Al–O bond cleavage in Al(OH)2(H2O)-OAl(OH)2(H2O) (a cluster model of Al2O3) by OH⁻ in aqueous solution, 3 extra explicit H2O, [etchant] = 1 M, hydrolysis pathway by r²SCAN-D4/SMD//B3LYP-D4 (remark: this method missed its lab check; the change with temperature is unreliable; the metal has fewer neighbors than in many solids, so may react far more easily than its film; the metal may hold too few waters; ωB97M-V's barriers on metals are below measured ones; forms with a further bridge, which can be much lower, were left out) => per-bond log10 TST rate (rate in s⁻¹) for 1 M etchant at T = 80 °C 8.7
isolated neutral Li–Ca diatomic system, lowest-lying state found, unrestricted orbitals by scalar-relativistic LDA (remark: unlike r2SCAN's) => net unpaired electron count at an internuclear distance of 1.6 Å 1
F solute at the 52.2° asymmetric Σ75 (3 -4 0)/(2 -11 10) boundary in NiAl (CsCl structure), lowest arrangement found, 3.25 solute atoms per nm² by DFT-PBEsol (remark: not checked against measurements; the solute changed the boundary's structure; a lower structure may exist) => ⟨E_seg⟩ per solute atom (from its most stable bulk NiAl site, negative if bound) -3.32 eV
amorphous In-Ga-Zn oxide (In:Ga:Zn = 4:1:1), O atom (of a hydroxyl; neighbours Ga at 1.99 Å (which has 5 O), In at 2.23 Å (6 O); H at 0.992 Å; 0.99 Å from the defect) at interstitial H (charge -1; as a hydroxyl; nearest metals Ga at 2.5 Å, In at 2.6 Å, In at 2.7 Å, Ga at 2.8 Å and In at 3.1 Å) by DFT-r2SCAN (remark: such values missed their lab check; a learned potential made the glass; metals trap two of the electrons, and in HSE06 such forms are almost never as stable as charge +1; includes a lasting rearrangement of the glass) => C_Q (e²qQ/h) of ¹⁷O -5.00 MHz, EFG tensor asymmetry 0.56
ZnO, complex of copper on the zinc site and an interstitial hydrogen atom, charge +1, spin 1/2, about Cs symmetry, nucleus: Cu with 3 O at 1.84 to 1.90 Å and 1 H at 1.99 Å, part of the defect and with the most spin by DFT-HSE06 => Voronoi spin population of the atom 0.715 electrons, spin-up minus spin-down s occupation in the atom's PAW sphere 0.007 electrons, atomic p spin population ρ_p (PAW sphere) 0.009 electrons, integrated d spin density inside the atomic PAW sphere 0.690 electrons
the gas-phase dissociative ionization e⁻ + GeMe3(CH2Ph) → GeMe2(CH2Ph)⁺ + CH3 + 2 e⁻ by ωB97M-V//ωB97X-D3(BJ) (remark: not checked against measurements) => 0 K thermochemical threshold energy 9.37 eV
pristine Ru(0001), ordered monolayer of the alcohol C4H10O (R-OH → RO* + ½ H2, R = butyl) by r²SCAN+rVV10 on rev-vdW-DF2 geometries (remark: this kind of calculation missed its lab check) => most favourable monolayer density in terms of energy per molecule (of 3.97, 4.54 and 5.29) 3.97 molecules/nm²
amorphous Ga-Zn-O with Ga:Zn = 1:1, Zn atom (neighbours O at 2.00, 2.13, 2.14 and 2.24 Å; nearest metal Zn at 2.81 Å; 1.55 Å from the defect) with the most spin in its sphere at an O vacancy (charge +1; the missing O was bonded to 1 Ga and 3 Zn; nearest metals Zn at 1.6 Å, Zn at 1.7 Å, Zn at 2.4 Å, Ga at 3.1 Å and Ga at 3.3 Å) by LAK on r²SCAN geometries (remark: a learned potential made the glass; this form is never the stable one in HSE06) => s-like net spin within the atom's PAW radius 0.074 electrons, p-electron spin moment of the atom within its PAW sphere 0.057 electrons, on-site d spin population (PAW sphere) 0.005 electrons
Si, complex of a substitutional gold dopant and a substitutional nitrogen dopant, charge +1, Cs symmetry, local vibrational mode: the highest of 2 by RPBE at r²SCAN's lattice => harmonic mode frequency ω (64-site supercell, Brillouin zone sampled at one point) 623 cm^-1
atomic H adsorbed on Pt(111), with a quarter layer of O in fcc hollows (2×2), coverage of 0.94 × 10¹⁴ cm⁻² by vdW-DF2 (remark: not checked against measurements) => adsorbate binding energy E_b (more negative = stronger binding) -2.59 eV, energy of adsorption from half an isolated H2 molecule -0.14 eV
F on O's site in amorphous InGaZnO4 (cooled at 270 K/ps), at an O site originally bonded to Ga at 1.84 Å, Zn at 1.98 Å, Zn at 2.15 Å, In at 2.20 Å, Fermi level at the conduction band minimum, against ½F2 and ½O2 by HISS (remark: a learned potential made the glass; not checked against measurements; one site in one model) => ΔE_f (charge +1) 0.10 eV, ΔE_f (charge -1) 0.35 eV
gas-phase dissociative ionization e⁻ + WF5(OEt) → WF5 + OEt⁺ (rearranged) + 2 e⁻ by B2GP-PLYP-D3(BJ)//ωB97X-D3(BJ) (remark: not checked against measurements) => 0 K thermochemical threshold energy 10.39 eV
appearance of F⁺ from gaseous CFI under electron impact (co-products: CI + 2 e⁻) by PBE0-D3(BJ)//ωB97X-D3(BJ) => 0 K thermochemical threshold energy 22.33 eV
bilayer of PtSSe (S-Pt-Se from the bottom) on H-MoTe2 midway between AbA BcA and AbA CaB stacking, stacking listed bottom to top, anions in uppercase, layers strained to a common in-plane lattice constant by r²SCAN+rVV10 (remark: not checked against measurements) => relative stacking energy (AbA BcA set to zero) 32.38 meV per unit cell, d_int (distance between the layers' facing atomic planes) 3.300 Å, electrostatic potential step Δφ across the slab (vacuum above minus below) 411.0 mV
4H-SiC, calcium on the silicon site, 4H polytype, quasicubic silicon site, -2 charge state by DFT-r2SCAN => minimum principal value of the onsite force-constant tensor Φ_ii of the calcium atom 15.1 eV/Å², on-site force constant of Ca along the intermediate principal axis 17.6 eV/Å², largest eigenvalue of the on-site force-constant matrix of Ca 17.6 eV/Å²
the reaction CHCHCCHO* → CHCHCCO* + H* on Cu(111) by harmonic transition-state theory on rev-vdW-DF2 (remark: this method missed its lab check on barriers) => log₁₀ of the forward rate constant k_f (s⁻¹) at 200 °C 4.7, log₁₀ of the forward rate constant k_f (s⁻¹) at 300 °C 6.3, log₁₀ of the forward rate constant k_f (s⁻¹) at 400 °C 7.4, log10 k_b (s⁻¹ per site, unit coverages) at 300 °C 7.7
orthorhombic Rh2Si in Pnma, (012) face, outer planes as cut: Rh/Rh/Si/Si at depths of 0.0/0.1/0.3/0.5 Å, axes: 5.5 × 3.9 × 7.4 Å by r²SCAN+rVV10//rev-vdW-DF2 (remark: not checked against measurements) => work function 4.70 eV
alpha-quartz SiO2, osmium on the silicon site, μ_tot(q = 0) = 0 μB, μ_tot(q = -1) = 1 μB, q = -1 in a metastable atomic configuration by DFT-r2SCAN (remark: the spin is unsure; a lower electronic state was found) => ΔQ (0/-1) 5.49 amu^½ Å, largest atom displacement on changing charge state, 0/-1 0.50 Å
a-HfO2 (6.7 OH/nm²), reaction [C4H10N]* + HfCl4 → Cl* + [C4H10N]HfCl3 at a full inhibitor layer of butylamine (bound by BuNH2 + OH* → C4H10N* + H2O; 4.2 per nm²), less one molecule per cell,, surface cell area 1.19 nm², p = 10 Pa by transition-state theory on r²SCAN+rVV10 (remark: not checked against measurements; from a constrained structure, not a true saddle; in the adsorbed product the ligand only bridges to the surface; one patch of a glass that a learned potential made; the constraint may raise the top; the products lie above the transition state; with estimated vibrations) => log10 of the net rate per site in s⁻¹ at 150 °C, for this reaction in the absence of competing ones -1.7, log10 of the net rate per site in s⁻¹ at 250 °C, for this reaction in the absence of competing ones 2.2, log10 of the net rate per site in s⁻¹ at 350 °C, for this reaction in the absence of competing ones 3.9
a-WO3 (4.1 OH/nm², model of W native oxide) vs. a-SiO2 (4.1 OH/nm²), initial uptake of MoCl5 after the inhibitor bis(dimethylamino)dimethylsilane (100 Pa; a layer with a one-molecule gap in each cell wherever it stays), precursor gas at 10 Pa by transition-state theory on optB88-vdW//r²SCAN+rVV10 (no better than guessing on published processes) (remark: r2SCAN+rVV10 missed its lab check on sticking probabilities; first steps on ideal surfaces, not a film's selectivity; one patch of a glass that a learned potential made; the slab has a lower form; this approach missed its lab check on selectivity; uptake on oxidised W is rough) => decimal log of the ratio of uptake rates on oxidized W and on SiO2 at 250 °C 4.1
an isolated pair of neutral O and Re atoms, lowest electronic state found, relative to the separate atoms by scalar-relativistic PBE0 (remark: not checked against measurements; lacks spin-orbit coupling, which matters here) => interaction energy at a separation of 0.8 Å 145.1 eV, interaction energy at a separation of 0.9 Å 80.72 eV, interaction energy at a separation of 1 Å 44.24 eV, interaction energy at a separation of 1.1 Å 22.44 eV, interaction energy at a separation of 1.2 Å 9.389 eV, interaction energy at a separation of 1.3 Å 1.792 eV
beta-Si3N4, antimony on the silicon site, defect charge +1, conc. 1E20 cm-3, w/o free-carrier scattering, directional avg. by HSE06 (partly with r²SCAN force constants) + T-matrix and Boltzmann transport (remark: the same calculation in r2SCAN missed its lab check on dopants that give free carriers; the defect's scattering is probably a little low; may not be converged in the phonon mesh; this method makes the pure crystal's conductivity far too high) => 300 K thermal resistivity rise due to defects 8.9 m K/kW
Ge, substitutional gold dopant by r²SCAN with HSE06 band edges (remark: an unsure finite-size correction; spin-orbit coupling matters here, and is left out; less sure for a partly filled d or f shell; this method missed its lab check) => transition level ε(0/-1) measured from the VBM 0.35 eV, transition level ε(0/-1) measured down from the CBM 0.41 eV; vs lab value: Ge (Fd-3m): defect level above the valence band = 0.59 eV (for Au, acceptor), defect level below the conduction band = 0.2 eV (for Au, acceptor)
reaction Mo(N(CH3)2)* + O* → Mo(CH3NCH2)* + OH* on Mo(111) by harmonic transition-state theory on RPBE//rev-vdW-DF2 => lg(k_f/s⁻¹) at 200 °C, site-normalised, unit coverages 3.0, lg(k_f/s⁻¹) at 300 °C, site-normalised, unit coverages 4.7, lg(k_f/s⁻¹) at 400 °C, site-normalised, unit coverages 5.9, log10 k_b (s⁻¹ per site, unit coverages) at 300 °C 9.4
gaseous SF4Cl, name: chlorotetrafluorosulfur by PBE0-D3(BJ)//ωB97X-D3(BJ) (remark: not checked against measurements) => vertical ionisation energy (VIE) 10.99 eV, vertical electron affinity 2.95 eV, anion VDE 4.83 eV
ZrO2 (polar orthorhombic Pca2₁) doped with Er on 6.25% of the cation sublattice and charge-balanced by vacancies on 1.56% of O sites, (001) film, -2% biaxial strain, Zr30Er2O63 SQS cell, single domain, axis 1 = long axis, axis 3 ∥ P (fluorite reference) by DFT-PBEsol (remark: not checked against measurements) => C44 78 GPa, C55 81 GPa, C66 122 GPa
rutile SnO2 in P42/mnm, N on O's site, charge +1, spin 1, about Cs symmetry, nucleus: Sn with 5 O at 2.00 to 2.07 Å and 1 N at 2.16 Å, 2.16 Å from the atom with the most spin by DD-PBE0 on HSE06 geometries (remark: this charge is never the stable one; the isotropic part lacks core polarization) => isotropic ¹¹⁹Sn hyperfine coupling constant A_iso 196 MHz, axial hyperfine parameter b(¹¹⁹Sn) in A∥ = a + 2b 1.72 MHz
aqueous Si(OH)3-CH2SiH3 + OH⁻ reaction (Si-C bond broken, SiC or SiCO cluster model), 2 additional explicit H₂O, etchant at 1 mol L⁻¹, associative reaction path by r²SCAN-D4/SMD//B3LYP-D4 (remark: this method missed its lab check) => reactant-complex free energy at 25 °C, referenced to the free reactants -21.6 kJ mol⁻¹, Gibbs energy of activation Δ‡G for TS1 measured from the isolated reactants (formation of the Si-O bond, 25 °C) 34.9 kJ mol⁻¹, G_rel of the intermediate (adduct, 25 °C, separated reactants as reference) 20.4 kJ mol⁻¹, ΔG_TS2 relative to the free reactants (Si-C breaking with H transfer, T = 25 °C) 75.9 kJ mol⁻¹, Gibbs free energy of the product complex relative to the separated reactants at 25 °C -96.5 kJ mol⁻¹
a Si dangling bond (backed by three O) near the interface of nitrided SiO2 on Si(110), 6.1 Å into the amorphous SiO2 from interface 1, total charge 0, reaction: Si• + H2 → Si-H + H by r²SCAN+rVV10 (remark: one path at one site in one model; the same calculation in HSE06 missed its lab check) => initial-state energy, E_IS, with the lone neutral dangling bond and H2 in the gas phase as the energy zero -0.11 eV, E_TS relative to neutral DB + H2(g) 0.35 eV, energy of the reaction-path end point relative to the neutral dangling bond and H2 at infinite separation 0.28 eV, energy of the separated products relative to the separated reactants 0.43 eV
B-substituted 4H-SiC (P63mc, dopant concentration 7.6×10²⁰ cm⁻³, 1.56% of Si positions), periodically repeated neutral dopants, h site coordinated by 4 C, r2SCAN lattice constants of the pristine host, site symmetry 3m, no SOC by TASK on r²SCAN geometries (remark: not checked against measurements; another form is close in energy, and other methods may prefer it) => free holes per dopant 1
gas-phase reaction AlMe2Br → AlMe2 + Br by a collision-limit estimate on CCSD(T)//PBE0-D3(BJ) (remark: not checked against measurements) => log10 of the upper-bound first-order rate constant (s⁻¹) in the high-pressure limit at 200 °C -32.6, log10 of the upper-bound first-order rate constant (s⁻¹) in the high-pressure limit at 300 °C -24.1, log10 of the upper-bound first-order rate constant (s⁻¹) in the high-pressure limit at 400 °C -18.1
bare W(110), reaction [C4H9N]H* + Hf(NMe2)4 → [C4H9N]Hf(NMe2)3* + HNMe2 (Hf(NMe2)4 = tetrakis(dimethylamido)hafnium) at a full inhibitor layer of butylamine (bound by BuNH2 → C4H10N* + ½ H2; 6.1 per nm²), less one molecule per cell,, 1.48 nm² cell, gas at 10 Pa by transition-state theory on r²SCAN+rVV10 (remark: not checked against measurements; from a constrained structure, not a true saddle; the final products' energy is unknown; with estimated vibrations) => log10 of the net rate per site in s⁻¹ at 150 °C, for this reaction in the absence of competing ones -80.8, log10 of the net rate per site in s⁻¹ at 250 °C, for this reaction in the absence of competing ones -66.7, log10 of the net rate per site in s⁻¹ at 350 °C, for this reaction in the absence of competing ones -57.0